Computed values

amorphous Ga-Zn oxide (Ga:Zn = 2:1), H atom (neighbours Ga at 1.54 Å (which has 4 O); nearest O at 2.58 and 2.59 Å) at an O vacancy with one H 2.6 Å away (charge -1; as H on metal; the missing O was bonded to 3 Ga; the metals nearest to the vacant site are Ga at 1.4 Å, Ga at 1.6 Å, Ga at 2.2 Å, Ga at 3.4 Å and Zn at 3.4 Å)
functional: DFT-r2SCAN
remark: such values missed their lab check, which had only other elements; a learned potential made the glass; metals trap two of the electrons
quadrupole coupling C_Q of ²H: 0.077 MHz
field-gradient asymmetry η: 0.01

Si-Si bond cleavage in SiF3-SiH2F (a cluster model of silicon) by F⁻ in aqueous solution, plus 3 explicit H2O, etchant conc. 1 M, proceeding associatively
functional: PBE0-D3(BJ)/SMD//B3LYP-D4
remark: this method missed its lab check; no saddle was found, so a constrained structure stands in for it
Gibbs energy of the first transition state relative to the separated reactants (Si-F forms, 25 °C): 36.8 kJ/mol
Gibbs energy of the third transition state relative to the separated reactants (Si-Si breaks, 25 °C): 49.9 kJ/mol

cubic diamond (C), Be_{C}-V_{C} associate, μ_tot(q = 0) = 0 μB, μ_tot(q = -1) = 1 μB
functional: HISS
remark: this method missed its lab check
transition level above valence band (0/-1): 2.18 eV
transition level below conduction band (0/-1): 3.84 eV

FeAl [Pm-3m], in shear on (112) along [-1-11], other stresses relaxed
functional: DFT-r2SCAN
remark: a lower, probably false magnetic state was set aside; run without spin, though a magnetic state lies lower at the highest stress; past the first instability in r2SCAN
stiffness of the softest long-wavelength acoustic wave (at 10.5% shear strain): 67.2 GPa
stiffness of the softest long-wavelength acoustic wave (at 14% shear strain): 62.0 GPa
stiffness of the softest long-wavelength acoustic wave (at 24.5% shear strain): 19.4 GPa

surface step CH3C(O)2CHC(O)O* + O* → CH3C(O)2CC(O)O* + OH* on the (100) face of rhodium
functional: r2SCAN+rVV10//rev-vdW-DF2
remark: not checked against measurements
reaction energy (each species adsorbed separately): 0.12 eV

amorphous indium gallium zinc oxide with an atomic ratio of In:Ga:Zn = 3:2:1, Zn atom (bonded to 5 O at 1.96 to 2.47 Å), pristine structure from quench run 4
functional: LAK on r2SCAN geometries
remark: such values missed their lab check; a learned potential made the glass
quadrupole coupling C_Q of ⁶⁷Zn: 12.8 MHz

OH-terminated monoclinic ZrO2(-111) (4.5 bridging OH nm⁻²), band of the Hf-Cl stretch of Cl bonded to Hf (one mode per cell) at the reacting site before the step O-H* + O-HfCl3* → (O)2HfCl2* + HCl (earlier: HfCl4 binds at O-H and loses Cl as HCl), 1.3 nm² surface cell
functional: DFT-PBEsol
remark: not checked against measurements; less sure, as it couples to atoms that were held; rough, from few k-points
infrared intensity (per cell, summed over both in-plane directions): 98 km/mol

cubic Y2O3 [Ia-3], Sb on Y's site, on the Y site with 6 O neighbours at a mean 2.28 Å, net spin 0 μB at charge 0 and 1 μB at charge -1, in a metastable form at charge 0
functional: DFT-r2SCAN
remark: one charge is never the lowest (negative U); one vibration describes it poorly; the host also self-traps holes; from an extrapolated curve; such barriers missed their lab check, and real ones can be far lower
Marcus capture barrier (hole capture at charge -1): 0.50 eV

gas-phase abstraction Pt(CH3)2(cod) + NH2 → Pt(cyclo[CH2CH2CHCHCH2CHCHCH])(CH3)2 + NH3, cod: 1,5-cyclooctadiene
functional: PW6B95-D3(BJ)//ωB97X-D3(BJ)
remark: the same calculation in ωB97M-V missed its lab check on transition metals' reaction enthalpies
reaction enthalpy at 298 K: -81.0 kJ/mol

hydroxylated anatase-phase TiO2 (001), terminal OH site density 4.7 per nm², reaction OH* + H2O2 → OOH* + H2O (surface group's replacement), 1.28 nm² supercell
functional: RPBE//r2SCAN+rVV10
remark: not checked against measurements; a higher saddle may lie on the way
activation barrier (from the adsorbed state): 1.09 eV
transition-state energy (relative to the separated reactants): 0.77 eV
reverse barrier (from the adsorbed products): 0.38 eV
overall barrier (largest rise from any state to a later one, desorption included): 1.09 eV

SiH2(NMe2)2 adsorbed on Si(111), with one H on each top Si atom, adsorbed without dissociation, 0.87/nm²
functional: RPBE-D3//r2SCAN+rVV10
remark: not checked against measurements
adsorption energy (negative if bound): -0.41 eV

wurtzite GaN [P63mc], B on Ga's site next to Fe on Ga's site, charge 0, spin 5/2, about C1 symmetry, nucleus: Ga with 4 N at 1.94 to 1.95 Å, 3.22 Å from the atom with the most spin
functional: r2SCAN on HSE06 geometries
net spin on the atom (in its Voronoi cell): 0.011 electrons

bare Mo(110), band of the C-O stretch of O bonded to C and two Mo (the 2nd highest in wavenumber of 3 such; one mode per cell) at the reacting site after the step Ru(dmbd)(CO)3 → Ru(dmbd)(CO)2* + CO* (dmbd = 2,3-dimethylbutadiene), 1.1 nm² cell
functional: DFT-PBEsol
remark: the product may have lower forms
mean length of the stretching bonds: 1.340 Å

RhF4 adsorbed on Si-terminated MnP-type RhSi(011) (axes b < a < c) precovered with 7.6 F per nm², 1.58 nm² cell
functional: optB88-vdW//rev-vdW-DF2
remark: the same calculation in rev-vdW-DF2 missed its lab check on clean surfaces; the surface itself rearranges; an adsorbed state may be short-lived; the search may have missed a lower arrangement of the layer
adsorption energy (negative if bound): -5.03 eV
change in adsorption energy from the clean surface (positive if weaker): 1.02 eV

clean rutile-type GeO2(110), etch step (*O)GeCl4 → the surface without it + GeCl4(g) (GeCl4 leaving; once the site has reacted with 4 HCl), cell area 1.07 nm²
functional: RPBE//r2SCAN+rVV10
remark: not checked against measurements; sensitive to the slab's thickness
reaction energy (to the separated products): -1.11 eV

amorphous oxide of In and Zn in the atomic ratio 5:1, In atom (bonded to 6 O; 3.50 Å from the defect) at an O vacancy (charge +2; the missing O was bonded to 3 In and 1 Zn; nearest metals In at 2.2 Å, In at 2.3 Å, Zn at 2.7 Å, In at 2.7 Å and In at 3.4 Å)
functional: LAK on r2SCAN geometries
remark: such values missed their lab check, which had only other elements; a learned potential made the glass
quadrupole coupling C_Q of ¹¹⁵In: -80 MHz

SiHCl3* → SiHCl2* + Cl* elementary reaction on Si-terminated TaSi2 ((10-12) facet) with an Cl precoverage of 7.9 per nm², supercell area of 1.53 nm²
functional: optB88-vdW//rev-vdW-DF2
remark: the same calculation in rev-vdW-DF2 missed its lab check on clean surfaces' barriers; the layer has a lower arrangement that the search missed; the surface itself rearranges; counts from the reactant's rearranged layer; the top may be too high, as its layer is in a higher form than the reactant's; may include a further rebuilding of the surface; it binds differently on the clean surface
energy of the transition state less that on the clean surface, both relative to the gas: 1.40 eV

Sr5Zr4O13 in the Ruddlesden-Popper structure, Cmc21 symmetry, no applied stress, a ≤ b in the frame of the ideal RP cell
functional: DFT (LDA)
remark: not checked against measurements
mean polar displacement of Zr along a: 0.011 Å
mean polar displacement of Zr along b: 0.011 Å
mean polar displacement of Zr along c: 0.000 Å
ionic polarization from formal charges: 4.0 μC/cm²

BN, PKA on the B sublattice, hexagonal BN structure, atom with 3 N neighbours, 192 atoms at 0 K, lattice from r2SCAN+rVV10, recoil direction [0.82 0.18 -1 0.92] (69° from a bond), passing 0.7 Å from the B atom 4.3 Å along the path, one run with a 35.7 eV recoil
functional: r2SCAN molecular dynamics
distance of the struck atom from its site (at 23.22 fs): 3.75 Å
distance of the struck atom from its site (at 35.12 fs): 4.15 Å
distance of the struck atom from its site (at 51.38 fs): 4.75 Å
distance of the struck atom from its site (at 76.3 fs): 5.33 Å
distance of the struck atom from its site (at 115.1 fs): 5.85 Å
distance of the struck atom from its site (at 173.04 fs): 5.78 Å

the reaction Ta(NH3)Cp(CO)4* → TaCp(CO)4* + NH3* on N-terminated ε-TaN(10-11)
functional: rev-vdW-DF2
remark: this method missed its lab check
activation barrier from the adsorbed reactant: 0.75 eV

non-crystalline SiOₓ of composition x = 1.75 (Si40O70 cell), reaction Si-Si + HBr → Si-Br + H-Si of one molecule with one Si-Si bond, breaking one 2.32 Å bond picked to give a low-energy transition state, where the target Si bonds to 3 O and 1 Si and the outgoing Si to 3 O and 1 Si, making angles of 104°, 114° and 115° with the bond being broken
functional: transition-state theory on r2SCAN+rVV10
remark: not checked against measurements; the glass is a bond-switching model; other bonds change too; no tunnelling or back reaction
log10 of the prefactor in s⁻¹ (including the zero-point term, 900 °C): 12.0

amorphous oxide of In and Ga in the atomic ratio 1:5, O atom (of a hydroxyl; neighbours Ga at 1.99 Å (which has 5 O), Ga at 2.18 Å (6 O), In at 2.25 Å (6 O); H at 0.967 Å; 0.97 Å from the defect) at interstitial H (charge -1; as a hydroxyl; nearest metals Ga at 2.4 Å, Ga at 2.7 Å, In at 2.7 Å, Ga at 2.8 Å and In at 3.2 Å)
functional: LAK on r2SCAN geometries
remark: such values missed their lab check; a learned potential made the glass; it may ionize in a larger cell; metals trap two of the electrons, and in HSE06 such forms are almost never as stable as charge +1
quadrupole coupling C_Q of ¹⁷O: -7.03 MHz
field-gradient asymmetry η: 0.40

Si₂=N• dangling bond with added H near the polar-face Si3N4/GaN interface, interface 2 between GaN (N face, (000-1)) and amorphous Si3N4, 1.8 Å into the Si3N4
functional: DFT-r2SCAN
remark: one site in one model; shallow levels aren't counted; a lower structure may be missing; a form with H as a separate proton is probably lower
stable charge across the gap of GaN: 0.00 e

wurtzite ZnS containing 50 at.% cadmium relative to total cations, fully relaxed, single Zn24Cd24S48 SQS, single domain
functional: r2SCAN+rVV10
remark: not checked against measurements
piezoelectric constant d33,f of a clamped film (along c): 3.26 pm/V

amorphous In-Ga oxide (In:Ga = 2:1), O atom (bonded to 1 In and 2 Ga at 1.87 to 2.17 Å), defect-free, quenched sample 5
functional: LAK on r2SCAN geometries
remark: such values missed their lab check; a learned potential made the glass
quadrupole coupling C_Q of ¹⁷O: 4.89 MHz

gas-phase reaction SiBr3Cl + HCl → SiBr2Cl2 + HBr
functional: r2SCAN-D4//ωB97X-D3(BJ)
remark: the same calculation in ωB97M-V missed its lab check on activation energies
activation enthalpy at 298 K (from separated reactants, singlet path): 144.5 kJ/mol

gas-phase oxidative addition Cu(hfac) + CH3OH → CuH(CH3O)(hfac), hfac: hexafluoroacetylacetonate
functional: transition-state theory with Eckart tunneling on ωB97M-V//ωB97X-D3(BJ)
remark: this method missed its lab check on rates; in ωB97M-V at 300 °C it's limited by the product's own Gibbs energy, so only an upper bound; a species has a lower, rearranged form; may be far slower at low pressure
log10 of the rate constant in cm³ molecule⁻¹ s⁻¹ (100 °C, high-pressure limit): -33.1
log10 of the rate constant in cm³ molecule⁻¹ s⁻¹ (200 °C, high-pressure limit): -29.2
log10 of the rate constant in cm³ molecule⁻¹ s⁻¹ (300 °C, high-pressure limit): -26.7
log10 of the rate constant in cm³ molecule⁻¹ s⁻¹ (400 °C, high-pressure limit): -24.8

transition state of the gas-phase reaction MoCp2 + Si(NH2)(OSiH3)3 → MoH(NHSi(OSiH3)3)Cp2, singlet path; second reactant: a molecular model of an amino group on oxide; surface modeled: silicon oxynitride
functional: ωB97X-D3(BJ)
H-N distance (breaking bond): 1.35 Å
H-N Mayer bond order (breaking bond): 0.35
Mo-H distance (forming bond): 1.75 Å
Mo-H Mayer bond order (forming bond): 0.52
Mo-N distance (forming bond): 2.24 Å
Mo-N Mayer bond order (forming bond): 0.37

β-Si3N4(0001) with 6.0 NH2/nm² and 6.0 NH/nm², band of the bend of CH bonded to two C and Ru (mixed with the C-C stretch of CH2 bonded to two C; the 7th highest in wavenumber of 7 such; 3 modes per cell) at the reacting site after the step Ru(chd)(CO)3 → Ru(chd)(CO)2* + CO (chd = 1,3-cyclohexadiene), 1.5 nm² surface cell
functional: rev-vdW-DF2
remark: such values missed their lab check in r2SCAN+rVV10; the product may have lower forms
harmonic wavenumber (intensity-weighted mean): 830 cm-1

first saddle point on the pathway for aqueous-phase Si–N cleavage by HF in a Si(OH)3–NHSiH3 cluster representing silicon nitride, 4 further explicit waters, etchant at 1 mol/L, associative path; at this point: Si-F forms
functional: ωB97M-V/SMD//B3LYP-D4
Si-N Wiberg bond order (bond to the leaving group): 0.51
intrinsic atomic orbital charge on the central Si: 1.88 e
intrinsic atomic orbital charge on the leaving N: -0.94 e
Si-F Wiberg bond order (forming bond): 0.16

rocksalt PbSe [Fm-3m], Zn_{Pb}, chemical potentials referenced to the elemental phases
functional: DFT-HSE06
remark: not checked against measurements
formation energy with Fermi level in mid gap: 0.32 eV
most stable charge with Fermi level in mid gap: 0.00 e
formation energy with Fermi level at valence band top (charge 0): 0.32 eV

amorphous indium gallium zinc oxide with an atomic ratio of In:Ga:Zn = 1:2:1, O atom (bonded to 1 In and 2 Ga; 2.78 Å from the defect) at an O vacancy (charge +2; the missing O was bonded to 2 Ga and 1 Zn; nearest metals Zn at 2.1 Å, Ga at 2.3 Å, Ga at 2.9 Å, Ga at 3.0 Å and Zn at 3.7 Å)
functional: LAK on r2SCAN geometries
remark: such values missed their lab check; a learned potential made the glass
quadrupole coupling C_Q of ¹⁷O: 3.79 MHz